compound	symmetry	functional	alloy formation enthalpy from the P4/mmm parent compounds CuZn and NiZn [meV per atom]
CuNiZn2	P4/mmm	PET-OMat-S (machine-learned potential)	-4.318